First-principles data

- Be5PtTe6 in P42/mmc: r2SCAN heat of formation -0.44 eV atom⁻¹
- AgUS3 in R3c: r2SCAN heat of formation -1.10 eV atom⁻¹
- Ba2VMoO6 in Fm-3m: r2SCAN heat of formation -2.84 eV atom⁻¹
- Al2B5 in C2/m: r2SCAN heat of formation -0.03 eV atom⁻¹
- ThZrSe6 in Pm: r2SCAN+rVV10 heat of formation -1.36 eV atom⁻¹
- antimony oxysulfide in Pnma: r2SCAN+rVV10 heat of formation -0.68 eV atom⁻¹
- La3Te4 in I-43d: r2SCAN+rVV10 heat of formation -1.87 eV atom⁻¹
- strontium oxide in P63/mmc: r2SCAN+rVV10 heat of formation -3.00 eV atom⁻¹; vs experiment: SrO (NaCl type, Fm-3m): formation enthalpy -592 kJ/mol (298 K)
- IrTa3O9 in P6322: r2SCANh heat of formation -2.61 eV atom⁻¹
- Cs2Ag in P21/m: r2SCAN heat of formation 0.04 eV atom⁻¹
- La2YTa3O12 in C2/c: HSEsol heat of formation -3.43 eV atom⁻¹
- K2Ba2Te3 in R-3m: r2SCAN+rVV10 heat of formation -1.65 eV atom⁻¹